First-principles data

Task: estimate the r²SCAN ΔSCF on r²SCAN+rVV10 geometries result for a surface O atom (bonded to Si, and to Al of the adsorbate; 0.3 Å below the adsorbate-free surface's top heavy atom) beside the adsorbed product of the step O-AlMe(OiPr)* + O3 → O-Al(OiPr)(CH2-OOOH)* (earlier: AlMe2(OiPr) monomer binds at O-H and loses Me as CH4) on α-cristobalite SiO2(101) with 4.9 single silanols per nm² (coverage 0.61 per nm²) (remark: its lab check passed, but had no case like this; the product may have lower forms).
Answer: E_B(O 1s) (adsorbate-free surface E_vac = 0, calibrated to one experimental line) 536.94 eV, binding energy offset of the oxygen 1s photoemission peak from the substrate's own peak -1.04 eV, O 1s CLS in the initial-state approximation, relative to the substrate peak -0.93 eV and O 1s XPS shift due to final-state effects, measured from the substrate's own peak -0.11 eV

Q: What does HSE06 ΔSCF on r²SCAN+rVV10 geometries give for a surface O atom (bonded to H and Hf, and to Zr of the adsorbate; 0.1 Å above the adsorbate-free surface's top heavy atom) beside the adsorbed product of the step O-H* + ZrCl4 → O-ZrCl3* + HCl on hydroxylated monoclinic HfO2(-111) surface (2.3 terminal OH/nm², 2.3 bridging OH/nm²) (surface concentration Γ = 0.76 nm⁻²) (remark: its lab check passed, but had no case like this; the product may have lower forms)?
A: The E_B(O 1s) (adsorbate-free surface E_vac = 0, calibrated to one experimental line) is 537.16 eV and the binding energy offset of the oxygen 1s photoemission peak from the substrate's own peak is 1.97 eV.

Task: estimate the PBEsol ΔSCF on r²SCAN+rVV10 geometries result for a surface O atom (bonded to H and Al, and to Al of the adsorbate; donating 2 H bonds to O; 0.2 Å above the adsorbate-free surface's top heavy atom) beside the adsorbed product of the step O-H* + O-AlMe(OiPr)* → (O)2Al(OiPr)* + CH4 (earlier: AlMe2(OiPr) monomer binds at O-H and loses Me as CH4) on hydroxylated α-Al2O3(0001), with 15.3 bridging OH per nm² (coverage 0.73 per nm²) (remark: its lab check passed, but had no case like this; the product may have lower forms).
Answer: E_B(O 1s) (adsorbate-free surface E_vac = 0, calibrated to one experimental line) 536.29 eV and binding energy offset of the oxygen 1s photoemission peak from the substrate's own peak 1.95 eV